When Cmcm InPO4(011) on Pna21 ZnSiN2(010) is calculated with r²SCAN+rVV10, the interfacial work of separation is 1.78 J/m², the minimum interfacial distance is 1.71 Å and the interface dipole potential step ΔV is 0.39 eV.

We ran r²SCAN with HSE06 band edges on YB12 on diamond(111) (remark: this method failed its lab check) and found that its electron barrier height is 4.54 eV and its hole barrier height is 0.76 eV.

We ran r2SCAN meta-GGA on SiGe(100) contacted by ZrGa₂ and found that its interface energy per unit area is 0.54 J/m².

When a film of a-Al₂O₃ on Ga₂AsSb is calculated with r²SCAN with hybrid band edges (remark: a learned potential made the glass; this method failed its lab check), the CBO (barrier for electrons) is 2.647 eV and the VBO (barrier for holes) is 4.198 eV.